the lutetium copper selenide LuCu6Se8 (#225) was studied in PBEsol+DMFT, where its largest screened d-shell local moment in the paramagnetic phase equals 0.000 Bohr magnetons, its highest instantaneous on-site magnetic moment of the d electrons equals 0.334 Bohr magnetons and its effective mass enhancement equals 1.002. hexagonal LiO (P63/mmc) (-1.5% uniaxial strain along [1-100]) was studied in PBEsol, where its direction-averaged hole mass mh (harmonic mean) equals 2.590 mₑ, its median optical transition energy equals 9.291 eV, its E_strain equals 1.061 meV atom⁻¹ and its tension-positive uniaxial stress equals -2.359 GPa. Within HSE06, the lead niobium oxide PbNb6O16 (#38) is found to have a computed lowest direct bandgap of 3.559 eV. Cs3KRb2O6 (Imm2) (+1.2% biaxial strain in the (001) plane) was studied in r2SCAN, where its direction-averaged hole mass mh (harmonic mean) equals 2.258 mₑ, its E_strain equals 0.864 meV atom⁻¹ and its mean in-plane stress σ∥ (positive = tensile) equals 0.602 GPa. Within PBEsol, Ge6SSe4Te (#8) is found to have an average volume per atom of 22.1 Å³ per atom. Within PBEsol, the thallium tungsten oxide Tl4WO5 (#79) is found to have a bulk modulus of 48 GPa. the Ru-Rh-Al compound Ru3Rh3Al2 (#47) was studied in r2SCAN, where its computed band gap Eg equals 0.00 eV. Within PET-OMAD-S (machine-learned potential), Ag5Al2 (C2/c) is found to have a heat of formation of -0.10 eV per atom. Y4Sb3S (#25) was studied in HSE12s, where its density of electronic states g(E) within roughly 0.2 eV on either side of the Fermi level equals 0.277 states/eV per atom. the Ti-Pt-Al compound TiPt3Al5 (#44) (+2% strain applied along the [100] axis) was studied in r2SCAN, where its average volume per atom equals 17.6 Å³ per atom. Within vdW-DF3-opt2, the Sc-Rh-Cu-Pb compound Sc4RhCu2Pb (#166) is found to have a density of electronic states g(E) within roughly 0.2 eV on either side of the Fermi level of 0.767 states/eV per atom. Within DSH, SiO2 (#182) (uniaxially strained by -2.4% along [11-20], zero transverse strain) is found to have a photon energy at which the absorption coefficient reaches 10 μm⁻¹ of 12.62 eV, a reflectivity R(λ = 589 nm) of 2.338 %, a 589 nm refractive index of 1.361, an extinction coefficient at 589 nm of 0.000, a 193 nm refractive index of 1.400 and an extinction coefficient at 193 nm of 0.000. In experiments on unstrained SiO2 (quartz, P3121), the refractive index is 1.553 (at 589.3 nm, 293 K). the Ti-Zn-Rh compound Ti4ZnRh (#129) (+0.75% strain applied along the [110] axis) was studied in r2SCAN, where its a equals 3.057 Å, its lattice parameter c equals 20.18 Å, its density equals 6.335 g/cm3, its average nearest-neighbor distance equals 2.705 Å, its shortest Ti nearest-neighbour distance equals 2.673 Å and its maximum distance from Ti to its first-shell neighbors equals 3.496 Å. Within r2SCAN, BaCaIr2O8 (C2) is found to have an average volume per atom of 15.5 Å³ per atom. the indium gallium aluminum phosphide In3GaAl3P7 (#160) ((0001) in-plane biaxial strain of +1%) was studied in r2SCAN, where its electron band mass equals 0.17 mₑ. the tin platinum telluride Sn2PtTe6 (#164) was studied in rev-vdW-DF2, where its bulk modulus equals 52 GPa. Within r2SCAN+D3(BJ), C6H4Br2S (#14) (at a pressure of 1 GPa) (remark: doubtful) is found to have an electron band mass of 3.43 mₑ. Within HSE12s, CaYLi2In2 (P-3m1) is found to have a computed band gap Eg of 0.00 eV. the Ni-In-Cu-Sn compound Ni2InCuSn4 (#164) (with the lattice vectors of Ni2PdCuSn4) was studied in AM05, where its density of electronic states g(E) within roughly 0.2 eV on either side of the Fermi level equals 0.390 states/eV per atom. Within HLE17, PbSrInSbO6 (F-43m) (on the lattice of PbSrBiSbO6) (remark: doubtful) is found to have a direction-averaged hole mass mh (harmonic mean) of 1.658 mₑ. the potassium lithium tin iodide KLiSn4I10 (#97) was studied in PBEsol, where its direction-averaged hole mass mh (harmonic mean) equals 1.061 mₑ. CsGeBiI6 (P-31c) was studied in PBEsol, where its direction-averaged hole mass mh (harmonic mean) equals 5.107 mₑ, its Hill-averaged shear modulus GH equals 3.15 GPa, its E_VRH equals 8.50 GPa, its max. Γ phonon freq. (computed cell) equals 161.9 cm⁻¹, its configurational energy (P312 ordering taken as zero) equals 0.026 meV atom⁻¹ and its Poisson's ratio (Hill) equals 0.349. the zirconium tungsten selenide Zr3WSe8 (#166) was studied in PET-OMat-S (machine-learned potential) (remark: doubtful: it includes the strain energy of another functional's geometry), where its heat of formation equals -1.03 eV per atom. the magnesium lead zinc telluride Mg2PbZnTe4 (#6) was studied in GW (G0W0@PBEsol), where its photon energy at which the absorption coefficient reaches 10 μm⁻¹ equals 2.546 eV, its reflectivity R(λ = 589 nm) equals 27.01 %, its 589 nm refractive index equals 3.164, its extinction coefficient at 589 nm equals 0.005, its 193 nm refractive index equals 1.739 and its extinction coefficient at 193 nm equals 2.153.